Compound & Space group & Theory & Bulk modulus B [GPa] \\
\hline
hexagonal CaCd$_{2}$ & #194 & r²SCAN & 47 \\